First-principles data

| Formula | System | Method | Remark | QCC C_Q for In-115 [MHz] |
|---|---|---|---|---|
| amorphous phase of InGaZnO4 (270 K/ps quench) | In atom (bonded to 6 O; 3.93 Å from the defect) at an O vacancy holding two H (charge 0; as two H on metals; the missing O was bonded to 2 In and 2 Ga; nearest metals Ga at 1.8 Å, In at 2.1 Å, Ga at 2.4 Å, In at 2.5 Å and In at 3.6 Å) | HSE06 on r²SCAN geometries | such values missed their lab check, which had only other elements; a learned potential made the glass | 257 |